First-principles data

We ran r2SCAN on BaRu3Sn6 (Cmcm) and found that its formation energy per atom is -0.31 eV/atom.
When Ca2Pt4Zn3 (Cmce) is calculated with r2SCAN, the formation energy per atom is -0.82 eV/atom.
We ran r2SCAN on CaCu (Cmcm) and found that its formation energy per atom is -0.11 eV/atom.
When CrGeS3 (R-3) is calculated with r2SCAN+rVV10, the formation energy per atom is -0.68 eV/atom.
We ran HSE06 on Ga7BN8 (Cm) and found that its formation energy per atom is -0.52 eV/atom.
When Cu5In (P-62m) is calculated with r2SCAN, the formation energy per atom is 0.01 eV/atom.
When HgGaSbTe (P2221) is calculated with r2SCAN+rVV10, the formation energy per atom is -0.15 eV/atom.
When Nb3SeS3 (P63/m) is calculated with r2SCAN+D4, the formation energy per atom is -1.22 eV/atom.
When CsCu2VSe4 (Ama2) is calculated with r2SCAN, the formation energy per atom is -0.86 eV/atom.
When Sr2Ir3O8 (R-3m) is calculated with r2SCAN, the formation energy per atom is -1.59 eV/atom.
When Ac4Ir6O19 (I23) is calculated with r2SCAN, the formation energy per atom is -1.93 eV/atom.
We ran r2SCAN on CaZn2F6 (P-31m) and found that its formation energy per atom is -3.12 eV/atom.
When Cd24Zn7CrO32 (Cm) is calculated with r2SCAN, the formation energy per atom is -1.31 eV/atom.
When WBe8Ge7As16 (I-4) is calculated with r2SCAN, the formation energy per atom is -0.16 eV/atom.
We ran PBEsol on Hf12TiN7 (R-3) and found that its formation energy per atom is -1.32 eV/atom.
We ran r2SCAN+rVV10 on Sr2O(CN2) (R-3m) and found that its formation energy per atom is -1.66 eV/atom.
We ran r2SCAN on CaNdMnTiO6 (Pc) and found that its formation energy per atom is -3.19 eV/atom.
When CoAl2O4 (Fd-3m) is calculated with r2SCAN, the formation energy per atom is -2.72 eV/atom. As measured, it has a formation enthalpy of -1947 kJ/mol (298 K).
We ran r2SCAN+rVV10 on TaNi2 (I4/mmm) and found that its formation energy per atom is -0.32 eV/atom.
When CsCuS4 (P212121) is calculated with r2SCAN, the formation energy per atom is -0.54 eV/atom.
When HfSnS3 (Pnma) is calculated with HSE06+D3, the formation energy per atom is -1.29 eV/atom.
We ran r2SCAN on Lu3AlO6 (R-3) and found that its formation energy per atom is -3.69 eV/atom.
We ran optB86b-vdW on MgGa2SiN4 (Pmn21) and found that its formation energy per atom is -0.95 eV/atom.
When Fe3PdSb8 (P2/m) is calculated with r2SCAN, the formation energy per atom is -0.04 eV/atom.